Computed values

Within r²SCAN+rVV10 with dielectric-dependent hybrid r²SCAN band edges, Ga2AsP(100) [zincblende (110)] on top of InGaP2(100) [zincblende (110)] (remark: not checked against measurements) is found to have a valence band offset E_v(film) − E_v(substrate) of 0.17 eV and a conduction band offset E_c(film) − E_c(substrate) of 0.12 eV.